Calculated properties

surface decomposition of CH2N* to HCN* + H* on the Si termination of TiSi2(111) in the C54 phase by harmonic transition-state theory on RPBE//rev-vdW-DF2 → log10 of the rate constant of the forward reaction in s⁻¹ at 200 °C 6.3, log10 of the rate constant of the forward reaction in s⁻¹ at 300 °C 7.5, log10 of the rate constant of the forward reaction in s⁻¹ at 400 °C 8.3, log10 of the reverse rate coefficient in s⁻¹ per surface site at 300 °C, for unit coverages of the reacting species 9.4
surface reaction H2O(ads) + I(ads) → HI(ads) + OH(ads) on Si-terminated hexagonal MoSi2(10-11) by rev-vdW-DF2 (remark: this method missed its lab check; the surface itself rearranges) → barrier height from the separately adsorbed reactants 0.75 eV
(101) face of alpha-cristobalite SiO2 carrying 4.9 hydroxyls per square nanometre as single silanols, C atom (in C4H13N2OSn; bonded to 3 H and N; one of 4 alike) of the adsorbed product of the step O-Sn(NMe2)3* + H2O → O-Sn(NMe2)2(OH)* + HNMe2 (earlier: Sn(NMe2)4 binds at O-H and loses NMe2 as HNMe2), θ = 0.61 nm⁻² by r2SCAN on r2SCAN+rVV10 geometries (remark: the product may have lower forms) → Bader effective charge of carbon in the ground state 0.29 e, Q_Bader of C (final state, incl. core-hole charge) -0.76 e, adsorbate's uptake of Bader electrons in response to core ionisation (overstates the charge transfer) 0.10, initial-state ΔBE(C 1s) range across like atoms (max − min) 0.24 eV
InGaZnO4 [P2/m], W on In's site next to a vacancy of In, Ga and Zn ordered in rows, charge +1, spin 1/2, on the In site with 6 O at a mean 2.19 Å and the In site with 6 O at a mean 2.19 Å, about C1 symmetry, nucleus: Zn with 5 O at 1.97 to 2.20 Å, 2.02 Å from the atom with the most spin by hybrid DFT (HSE06) → ⁶⁷Zn electric quadrupole coupling e²qQ/h -6.49 MHz, EFG asymmetry parameter η 0.80, spin density integrated over the atom's Voronoi cell 0.006 electrons, l = 0 projected spin population in the atom's PAW sphere -0.004 electrons, l = 1 component of the spin population in the atom's PAW sphere -0.004 electrons, atomic d spin population ρd (PAW sphere) 0.014 electrons
clean Ru(0001), reaction Hf(NMe2)4 → C8H23HfN4* + H* (by C-H scission; Hf(NMe2)4 = tetrakis(dimethylamido)hafnium) at a full inhibitor layer of acetylacetone (enol) (bound by Hacac → C5H7O2* + ½ H2; 2.5 per nm²), 1.57 nm² periodic slab model by r2SCAN+rVV10 (remark: the inhibitors move aside, over an unknown barrier) → qB(reacting C, TS) from Bader charge analysis 0.57 e, qB(reacting H, TS) from Bader charge analysis -0.17 e
monoclinic hafnium(IV) oxide, lanthanum atom occupying a hafnium lattice site, lowest-energy configuration for each charge state by DD-r2SCAN (remark: not checked against measurements) → Ω_rel at q = 0 13.2 Å³
polar o-Hf0.5Zr0.5O2 with 6.25% of the cations replaced by La and 1.56% of the O sites left vacant as compensation, (111)-oriented film at +2% epitaxial strain, biaxial, one Hf15Zr15La2O63 special quasirandom structure, uniform switching through the t-phase by r2SCAN+rVV10 (remark: this method missed its lab check; the tetragonal structure is distorted; real films switch at far lower fields) → intrinsic Ec from the steepest slope of the path (forward) 17.5 MV/cm, backward intrinsic coercive field (maximum-slope estimate from the switching path) 5.5 MV/cm
F-doped amorphous Ga-Zn-O (one F_O, Ga:Zn = 1:2), on O site, pre-defect bond distances 1.92 Å to Ga and 1.96/1.99/2.09 Å to Zn by hybrid DFT (HSE06) (remark: a learned potential made the glass; not checked against measurements; one site in one model; the ion has left its site, so it's more like an interstitial near a neutral vacancy; includes a lasting rearrangement of the glass) → (+/-) thermodynamic transition level below the conduction band edge -0.10 eV